At the DFT-r2SCAN level, monoclinic VO2F (space group #9) shows a bulk modulus of 32 GPa.
At the DFT-r2SCAN level, tetragonal Ti3WSi4As4 (space group #99) shows a bulk modulus of 148 GPa.
According to DFT-r2SCAN, Fe9Ni16Hg4Bi (space group P4/mmm) has a bulk modulus of 119 GPa.
According to r2SCAN+U, triclinic Ni2Al2O2(AsO3)(AsO4) (space group #2) has a bulk modulus of 111 GPa.